## La<sub>2</sub>PtN<sub>2</sub> [I4/mmm]
r2SCAN+rVV10 results
density: 9.42 g/cm³
energy above competing phases: -133 meV/atom
cohesive energy: 6.32 eV/atom

## Sc<sub>2</sub>TiCO<sub>2</sub> [P6<sub>3</sub>/mmc]
r2SCAN meta-GGA results
volume: 11.1 Å³ per atom

## Ba<sub>3</sub>PbZrS<sub>6</sub> [R-3c]
r2SCAN meta-GGA results
formation energy: -2.01 eV per atom

## Ca<sub>2</sub>Co<sub>3</sub>O<sub>8</sub> [P2/c]
r2SCAN+U results
density: 4.42 g/cm³
energy above competing phases: 82 meV/atom

## Sr<sub>2</sub>BeTiO<sub>5</sub> [Imma], ion: Cu, by: interstitial, directions: 1
r2SCAN (on a learned potential's structures, which DFT didn't relax again where its forces were small, with any size correction from that potential's own relaxations) results
migration barrier for interstitial Cu along the easiest path: 0.9 eV

## Ca<sub>3</sub>LaH<sub>9</sub> [Cm]
r2SCAN meta-GGA results
formation energy: -0.65 eV per atom

## Ni<sub>2</sub>Al<sub>4</sub>Se [R-3m]
r2SCAN meta-GGA results
bulk modulus: 52 GPa

## Sc<sub>3</sub>O<sub>4</sub>F [Cmc2<sub>1</sub>]
HSE06 hybrid DFT results
calculated least direct gap: 6.56 eV

## Ag<sub>8</sub>Be<sub>4</sub>Sn<sub>2</sub>TaMoTe<sub>16</sub> [P1]
r2SCAN+rVV10 results
volume: 29.3 Å³ per atom

## LaAgAlTaO6 [F-43m]
r2SCAN meta-GGA results
electronic permittivity by r2SCAN: 4.83

## half-Heusler ZrCoBi, (210) face, spin-unpolarized
r2SCAN meta-GGA results
surface energy: 1.75 J/m²

## RuInSi2P5 [P1]
DD-r2SCANH with spin-orbit coupling results
excess of the least direct gap over the band gap by DD-r2SCANH: 0.16 eV